A surface Al atom (bonded to 3 O, and to F of the adsorbate; 0.6 Å below the adsorbate-free surface's top heavy atom) beside reacted HF (split into F (on Al) and H (on O)) on bare amorphous Al2O3 (coverage 0.90 per nm²) was studied in HSE06 ΔSCF on r²SCAN+rVV10 geometries (remark: its lab check passed, but had no case like this; one small patch, and a learned potential made the glass; other products may be lower), where its Al 2p3/2 chemical shift referenced to the substrate's own Al 2p3/2 line equals 0.46 eV.